Simulation summary

Calculations on an O atom (neighbours Ga at 1.86 Å (which has 3 O), In at 2.12 Å (5 O), In at 2.19 Å (5 O); 3.13 Å from the defect) at an O vacancy (charge 0; the missing O was bonded to 1 In, 1 Ga and 2 Zn; nearest metals Ga at 1.5 Å, In at 1.9 Å, Zn at 2.4 Å, Zn at 2.5 Å and Zn at 3.6 Å) in amorphous InGaZnO4 of low density (5.24 g/cm³) with r²SCAN ΔSCF (remark: not checked against measurements; a learned potential made the glass) yield a ΔEB(O 1s) with respect to the pristine-film O average of 0.08 eV.